Computed values

crystal	symmetry	system	theory	remark	300 K lattice thermal conductivity with phonon MFPs boundary-limited to 20 nm [W m-1 K-1]	300 K lattice thermal conductivity with phonon MFPs boundary-limited to 100 nm [W m-1 K-1]	300 K lattice thermal conductivity with phonon MFPs boundary-limited to 1000 nm [W m-1 K-1]
3C-SiC	F-43m	interstitial As, charge +1, 2 unpaired electrons, no free-carrier scattering, 1e20 defects/cm³	r2SCAN + T-matrix and Boltzmann transport	this method missed its lab check on dopants that give free carriers; the defect's scattering is probably a little low; leaves out scattering by the defect's spin or reorientation; may not be converged in the phonon mesh	24.9	46.2	69.3